Task: estimate the r2SCAN+rVV10 result for MgCaTe2 (R-3m) (at T = 300 K).
Answer: grain-interior phonon thermal conductivity parallel to a at 100 nm grain size 2.5 W/m-K, intragranular κ_lat along the b axis (grain size 100 nm) 2.5 W/m-K and c-axis κph within one 100 nm crystallite 2.7 W/m-K

Q: What does r2SCAN+U give for TiAlFeO5 (Cmc21) (at T = 300 K)?
A: The grain-interior phonon thermal conductivity parallel to a at 100 nm grain size is 6.0 W/m-K, the intragranular κ_lat along the b axis (grain size 100 nm) is 5.2 W/m-K and the c-axis κph within one 100 nm crystallite is 6.0 W/m-K.